| crystal | system | functional | remark | ΔE relative to the polar phase [meV per 5-atom cell] |
|---|---|---|---|---|
| α-In2Se3-type monolayer of Al2SSe2 (Se-Al-S-Al-Se from the bottom) | in a form that is polar, but stacked as AbBaC, on the polar form's lattice | GGA-PBEsol | not checked against measurements | 9.52 |
| an α-In2Se3-type monolayer of Ga2Se3 | at -2% biaxial strain, in a form with sixfold metals and the middle anion off-centre, on the polar form's lattice | GGA-PBEsol | not checked against measurements; the gap closes away from the polar form, so it's sensitive to the k-mesh | 87.14 |